Computed values

Formula	Symmetry	Case	Theory	Remark	Hole effective mass mh* harmonically averaged over directions [m₀]
indium monoselenide (InSe)	-	sheet, +1.6% uniaxial strain along a shortest lattice vector	vdW-DF-C09	doubtful	4.029
zinc cyanamide (ZnCN2)	P6_3/mmc	-	LAK	doubtful	1.089
AlB2N2As	Fmm2	-	TASK	doubtful	0.708
Mg2Cd2HgTe5	Cm	+2% biaxial strain in the (001) plane	LDA	-	0.210